DFT results

tetragonal KCaBi [P4/nmm]
functional: PBE
net spin moment: 0.00 μ_B/atom

orthorhombic Ni2ZnB [Amm2]
functional: r2SCAN
density: 8.16 g/cm³
energy relative to competing phases: 94 meV per atom
atomisation energy per atom: 4.43 eV atom⁻¹
D(E_F): 0.44 per eV per atom